{"compound": "monoclinic zirconium oxide", "system": "complex of Nb at the Zr position and interstitial O, charge -2, spin 1/2, about C1 symmetry, nucleus: Zr with 8 O at 2.08 to 2.52 Å, 3.39 Å from the atom with the most spin", "method": "DFT-HSE06", "remark": "hardly checked against measurements for such a metal; the isotropic part lacks core polarization", "axial hyperfine parameter b of ⁹¹Zr (defined by A∥ = a + 2b) [MHz]": 0.48}